[GGA-PBE] hexagonal Pt6Si2Ge (P-6, No. 174): E_f = -0.53 eV/atom
[PET-OMat-S (machine-learned potential)] monoclinic InSc2Y2N5 (C2/m, No. 12): E_f = -1.41 eV/atom